DFT results

Within r²SCAN ΔSCF on r²SCAN+rVV10 geometries, a surface Mo atom (bonded to 10 Mo, and to 2 C of the adsorbate; level with the adsorbate-free surface's top heavy atom) beside the adsorbed product of the step Mo(CO)6 → Mo(CO)5* + CO* on clean Mo(110) surface (coverage 0.89 per nm²) (remark: its lab check passed, but had no case like this; the product may have lower forms) is found to have a binding energy of the Mo 3d5/2 photoemission line (zero at the Fermi level, calibrated using one measured line) of 227.58 eV, a ΔE_B(Mo 3d5/2) relative to the substrate line of -0.31 eV, a Mo 3d5/2 XPS shift due to initial-state effects, measured from the substrate's own peak of -0.27 eV and a final-state component of the Mo 3d5/2 CLS (referenced to the substrate line) of -0.04 eV.